Calculated properties

LuNiSi2P [Cmmm, orthorhombic]
functional: r2SCAN, from the Fermi surface
average plasma frequency: 4.71 eV

LaIrSiN [P4/nmm, tetragonal]
functional: r2SCAN, from the Fermi surface
average plasma frequency: 3.85 eV

Y8Ru4N3 [P4mm, tetragonal]
functional: r2SCAN+rVV10, from the Fermi surface
average plasma frequency: 3.51 eV

Y2Ga2AlSi [P-6m2, hexagonal]
functional: r2SCAN, from the Fermi surface
average plasma frequency: 4.41 eV

Zr3Mo2Al3B [P63/mcm]
functional: r2SCAN, from the Fermi surface
average plasma frequency: 2.87 eV

NiAs-type niobium(II) sulfide
functional: r2SCAN, from the Fermi surface
average plasma frequency: 6.36 eV

InTi2Si2N5 [R-3m, rhombohedral]
functional: r2SCAN+rVV10, from the Fermi surface
average plasma frequency: 5.32 eV

NaBaIr4As4 [Cmmm]
functional: r2SCAN+rVV10, from the Fermi surface
average plasma frequency: 3.26 eV

Sc6OsTe2 [P-62m, hexagonal]
functional: r2SCAN, from the Fermi surface
average plasma frequency: 1.72 eV

La2GeCl2 [C2/m, monoclinic]
functional: r2SCAN+rVV10, from the Fermi surface
average plasma frequency: 2.07 eV

Ni7P4 [P-43m, cubic]
functional: PBEsol, from the Fermi surface
average plasma frequency: 4.80 eV

La3Ge2Cl3 [C2/m]
functional: r2SCAN+rVV10, from the Fermi surface
average plasma frequency: 1.91 eV

CaRh2B2 [Fddd, orthorhombic]
functional: r2SCAN, from the Fermi surface
average plasma frequency: 2.32 eV

PtPb [P63/mmc, hexagonal]
functional: r2SCAN+rVV10, from the Fermi surface
average plasma frequency: 6.95 eV

RbAu3 [P-62m, hexagonal]
functional: r2SCAN, from the Fermi surface
average plasma frequency: 6.45 eV

Sr2Pd3P3 [Immm, orthorhombic]
functional: r2SCAN, from the Fermi surface
average plasma frequency: 3.09 eV

Ag5Pb2O6 [P-31m, trigonal]
functional: r2SCAN, from the Fermi surface
average plasma frequency: 2.44 eV

ordered MnAs0.25P0.75 [Pm, monoclinic]
functional: r2SCAN, from the Fermi surface
average plasma frequency: 2.18 eV

Mn3Pt [P-4m2, tetragonal]
functional: r2SCAN, from the Fermi surface
average plasma frequency: 3.81 eV

Cu3Au-type Zr3In
functional: r2SCAN, from the Fermi surface
average plasma frequency: 3.81 eV

Nb4Pd [Fmmm, orthorhombic]
functional: r2SCAN+rVV10, from the Fermi surface
average plasma frequency: 6.13 eV

RuRhP2 [P21/m]
functional: r2SCAN, from the Fermi surface
average plasma frequency: 3.58 eV

TaMoTe [P4/nmm]
functional: r2SCAN, from the Fermi surface
average plasma frequency: 3.75 eV

Sr2YCu3O7 [Pmmm, orthorhombic]
functional: r2SCAN, from the Fermi surface
average plasma frequency: 2.40 eV